Calculated properties

crystal	space group	case	method	remark	result
N(CH3)2-covered Al/Ir-terminated IrAl(110)	-	surface cell area 1.02 nm²	rev-vdW-DF2	-	work function at an adsorbate density of 1.0 nm⁻² 4.54 eV; mean Bader partial charge summed over each adsorbate, at 1.0 adsorbates per square nanometer -0.59 e; work function at an adsorbate density of 2.0 nm⁻² 4.00 eV; mean Bader partial charge summed over each adsorbate, at 2.0 adsorbates per square nanometer -0.61 e; work function at an adsorbate density of 2.9 nm⁻² 3.70 eV; mean Bader partial charge summed over each adsorbate, at 2.9 adsorbates per square nanometer -0.62 e
SiCl* on Mo(111)	-	surface cell area 1.2 nm²	rev-vdW-DF2	-	work function at an adsorbate density of 7.5 nm⁻² 5.43 eV; mean Bader partial charge summed over each adsorbate, at 7.5 adsorbates per square nanometer -0.38 e; work function at an adsorbate density of 10.0 nm⁻² 5.65 eV; mean Bader partial charge summed over each adsorbate, at 10.0 adsorbates per square nanometer -0.24 e; work function at an adsorbate density of 10.8 nm⁻² 5.50 eV; mean Bader partial charge summed over each adsorbate, at 10.8 adsorbates per square nanometer -0.21 e
Ni(111) bearing an acac adlayer	-	1.32 nm² cell, acac: acetylacetonate	rev-vdW-DF2	-	work function at an adsorbate density of 3.0 nm⁻² 3.58 eV; mean Bader partial charge summed over each adsorbate, at 3.0 adsorbates per square nanometer -0.82 e; work function at an adsorbate density of 3.8 nm⁻² 3.55 eV; mean Bader partial charge summed over each adsorbate, at 3.8 adsorbates per square nanometer -0.71 e; work function at an adsorbate density of 4.5 nm⁻² 3.83 eV; mean Bader partial charge summed over each adsorbate, at 4.5 adsorbates per square nanometer -0.63 e
pseudomorphic Zr on clean TaC(100)	-	θ = 1 ML	r²SCAN+rVV10	-	work function Φ 3.94 eV; shortest distance between the first layer and substrate C atoms 2.21 Å; net Bader charge per atom of the first layer 0.55 e; magnitude of the topmost atomic layer's Hirshfeld magnetic moment per atom (spin only) 0.74 μ_B; top-layer d-band center, ε_d − E_F 1.49 eV
one tin atom on an unsupported, defect-free monolayer of 1H-NbS2	-	as adsorbed, periodic sheet model with 48 atoms	rev-vdW-DF2	-	work function Φ from the vacuum level on the atom's side 5.46 eV
initially bare Cu(100), after adsorbing 3.9 Cl per nm²	-	1.01 nm² cell	RPBE//r²SCAN+rVV10	r2SCAN+rVV10 missed its lab check on level shifts	work function Φ 4.71 eV; change in work function from the unmodified surface 0.37 eV
cubic Ir	Fm-3m, no. 225	free-standing (100) nanofilm (thickness 1.35 nm), 7 ML thick	RPBE on rescaled r²SCAN geometries	this method missed its lab check on elements' work functions	work function 5.40 eV
BH* on Rh(111)	-	surface cell area 1.01 nm²	rev-vdW-DF2	-	work function at an adsorbate density of 1.0 nm⁻² 5.47 eV; mean Bader partial charge summed over each adsorbate, at 1.0 adsorbates per square nanometer 0.23 e; work function at an adsorbate density of 4.0 nm⁻² 5.56 eV; mean Bader partial charge summed over each adsorbate, at 4.0 adsorbates per square nanometer 0.26 e; work function at an adsorbate density of 6.0 nm⁻² 5.61 eV; mean Bader partial charge summed over each adsorbate, at 6.0 adsorbates per square nanometer 0.27 e
an adlayer of OH on Si-terminated tetragonal MoSi2(112)	-	1.24 nm² cell	rev-vdW-DF2	the surface itself rearranges	work function at an adsorbate density of 12.9 nm⁻² 4.47 eV; mean Bader partial charge summed over each adsorbate, at 12.9 adsorbates per square nanometer -0.81 e
initially clean Pt(111) after adsorption of 5.0 I atoms per nm²	-	0.80 nm² surface cell	rev-vdW-DF2//r²SCAN+rVV10	r2SCAN+rVV10 missed its lab check on level shifts; r2SCAN+rVV10's magnetism here may be an artefact	work function Φ 4.49 eV; change in work function from the unmodified surface -1.44 eV
an adlayer of SiCl on Ru(0001)	-	1.02 nm² cell	rev-vdW-DF2	-	work function at an adsorbate density of 7.9 nm⁻² 5.18 eV; mean Bader partial charge summed over each adsorbate, at 7.9 adsorbates per square nanometer 0.46 e; work function at an adsorbate density of 8.8 nm⁻² 5.19 eV; mean Bader partial charge summed over each adsorbate, at 8.8 adsorbates per square nanometer 0.47 e; work function at an adsorbate density of 9.8 nm⁻² 4.94 eV; mean Bader partial charge summed over each adsorbate, at 9.8 adsorbates per square nanometer 0.50 e
an adlayer of N(CH3)2 on W(110)	-	1.14 nm² cell	rev-vdW-DF2	a forced packing, past saturation	work function at an adsorbate density of 6.1 nm⁻² 2.87 eV; mean Bader partial charge summed over each adsorbate, at 6.1 adsorbates per square nanometer -0.56 e; work function at an adsorbate density of 7.0 nm⁻² 2.72 eV; mean Bader partial charge summed over each adsorbate, at 7.0 adsorbates per square nanometer -0.57 e
cubic Al	Fm-3m, no. 225	free-standing (111) nanofilm (thickness 3.91 nm), 17 ML thick	RPBE on rescaled r²SCAN geometries	this method missed its lab check on elements' work functions	work function 3.98 eV
rearranged form of bare C54-TiSi2(001), after adsorbing 11.5 Cl per nm²	-	1.57 nm² surface cell	r²SCAN+rVV10	a rebuilt layer, which a real surface needn't reach	work function Φ 5.41 eV; change in work function from the unmodified surface 0.90 eV
orthorhombic PtSi	Pnma, no. 62	free-standing [100] NW (diameter 0.64 nm), 12-atom Pt6Si6 repeat unit	r2SCAN	this method missed its lab check on elements' work functions; partly reconstructed from the ideal cut; counted from a Fermi level inside its gap	work function 4.71 eV
cubic NiAl	Pm-3m, no. 221	free-standing [100] NW (diameter 2.14 nm), 88-atom Al44Ni44 repeat unit	PBEsol on rescaled r²SCAN geometries	this method missed its lab check on elements' work functions	work function 4.56 eV
TiN	Fm-3m	free-standing 0.85 nm thick (100) film, 4 atomic layers	RPBE on rescaled r²SCAN geometries	this method missed its lab check on elements' work functions	work function 2.63 eV
(CH3)3CN(ads) layer on TaN(10-11) (ε phase, N-term.)	-	surface cell area 1.96 nm²	rev-vdW-DF2	-	work function at an adsorbate density of 2.0 nm⁻² 3.48 eV; mean Bader partial charge summed over each adsorbate, at 2.0 adsorbates per square nanometer -0.99 e; work function at an adsorbate density of 2.6 nm⁻² 3.33 eV; mean Bader partial charge summed over each adsorbate, at 2.6 adsorbates per square nanometer -1.00 e; work function at an adsorbate density of 3.1 nm⁻² 3.38 eV; mean Bader partial charge summed over each adsorbate, at 3.1 adsorbates per square nanometer -0.98 e
initially bare Ag(111), after adsorbing 10.4 Cl per nm²	-	0.86 nm² cell	rev-vdW-DF2//r²SCAN+rVV10	a rebuilt layer, which a real surface needn't reach; r2SCAN+rVV10 missed its lab check on level shifts	work function Φ 5.77 eV; change in work function from the unmodified surface 1.03 eV
one K atom on free-standing pristine graphene	-	where it lands, in a periodic sheet of 72 atoms	r²SCAN+rVV10	-	work function Φ from the vacuum level on the atom's side 2.22 eV
CN adlayer on Si-terminated MnP-type RhSi(011) (b < a < c)	-	surface cell area 1.58 nm²	rev-vdW-DF2	the surface itself rearranges; lies above a mixture of thinner and denser layers in rev-vdW-DF2	work function at an adsorbate density of 8.8 nm⁻² 7.92 eV; mean Bader partial charge summed over each adsorbate, at 8.8 adsorbates per square nanometer -0.71 e
copper film strained to the in-plane lattice constant of bare, tungsten-terminated WC(0001)	-	3 monolayers	r²SCAN+rVV10	-	work function Φ 4.56 eV; shortest distance between the first layer and substrate W atoms 2.66 Å; net Bader charge per atom of the first layer -0.19 e; magnitude of the topmost atomic layer's Hirshfeld magnetic moment per atom (spin only) 0.00 μ_B; top-layer d-band center, ε_d − E_F -2.08 eV
tetragonal TiAl	P4/mmm, no. 123	free-standing (111) nanofilm (thickness 0.46 nm), orientation relative to the four-atom cell axes, thickness of 2 atomic planes	PBEsol on rescaled r²SCAN geometries	this method missed its lab check on elements' work functions	work function 4.40 eV
cubic CoSi2	Fm-3m, no. 225	free-standing [100] NW (diameter 1.64 nm), 90-atom Co30Si60 repeat unit	RPBE on rescaled r²SCAN geometries	this method missed its lab check on elements' work functions; partly reconstructed from the ideal cut	work function 4.49 eV
cubic PtAl	P213, no. 198	free-standing (111) nanofilm (thickness 0.84 nm), asymmetric slab of 12 atomic layers, Pt-terminated top surface cut 0.87 Å above the next Al layer	r2SCAN	this method missed its lab check on elements' work functions	WF (avg. of top and bottom faces) 4.71 eV
Co grown pseudomorphically on Ru(0001)	-	θ = 1 ML	r²SCAN+rVV10	-	work function Φ 4.54 eV; shortest distance between the first layer and substrate Ru atoms 2.51 Å; net Bader charge per atom of the first layer 0.08 e; magnitude of the topmost atomic layer's Hirshfeld magnetic moment per atom (spin only) 1.95 μ_B; top-layer d-band center, ε_d − E_F -1.63 eV
an adlayer of OH on Al-terminated RuAl(100)	-	1.07 nm² cell	rev-vdW-DF2	the surface itself rearranges	work function at an adsorbate density of 19.5 nm⁻² 3.37 eV; mean Bader partial charge summed over each adsorbate, at 19.5 adsorbates per square nanometer -0.84 e
tetragonal TaP	I41md, no. 109	free-standing [110] NW (diameter 0.92 nm), 20-atom Ta10P10 repeat unit	PBEsol on rescaled r²SCAN geometries	this method missed its lab check on elements' work functions	work function 4.36 eV
an adlayer of Cp on Ni/Si-terminated NiSi(111)	-	1.16 nm² cell	rev-vdW-DF2	-	work function at an adsorbate density of 0.9 nm⁻² 4.27 eV; mean Bader partial charge summed over each adsorbate, at 0.9 adsorbates per square nanometer -1.73 e; work function at an adsorbate density of 1.7 nm⁻² 3.81 eV; mean Bader partial charge summed over each adsorbate, at 1.7 adsorbates per square nanometer -1.77 e; work function at an adsorbate density of 2.6 nm⁻² 3.63 eV; mean Bader partial charge summed over each adsorbate, at 2.6 adsorbates per square nanometer -1.79 e
an adlayer of NH on Al/Co-terminated CoAl(110)	-	0.91 nm² cell	rev-vdW-DF2	-	work function at an adsorbate density of 8.8 nm⁻² 3.06 eV; mean Bader partial charge summed over each adsorbate, at 8.8 adsorbates per square nanometer -1.18 e; work function at an adsorbate density of 14.3 nm⁻² 2.90 eV; mean Bader partial charge summed over each adsorbate, at 14.3 adsorbates per square nanometer -1.16 e
pseudomorphic Co on clean TiC(100)	-	3 monolayers	r²SCAN+rVV10	-	work function Φ 4.20 eV; shortest distance between the first layer and substrate C atoms 1.89 Å; net Bader charge per atom of the first layer 0.05 e; magnitude of the topmost atomic layer's Hirshfeld magnetic moment per atom (spin only) 1.96 μ_B; top-layer d-band center, ε_d − E_F -1.71 eV
Os grown pseudomorphically on Fe(100)	-	3 monolayers	r²SCAN+rVV10	-	work function Φ 5.11 eV; shortest distance between the first layer and substrate Fe atoms 2.53 Å; net Bader charge per atom of the first layer -0.36 e; magnitude of the topmost atomic layer's Hirshfeld magnetic moment per atom (spin only) 0.73 μ_B; top-layer d-band center, ε_d − E_F -1.51 eV